Task: estimate the DFT-LDA result for ScIn2N3 [P-3m1].
Answer: calculated smallest direct gap 1.099 eV

Task: estimate the PBEsol+SOC result for PrCu2B2 [Fmmm].
Answer: density of states within about 0.4 eV of the Fermi level 1.474 states/eV per atom, largest spin moment on one atom 1.519 μB and largest orbital moment on one atom, in size 1.350 μB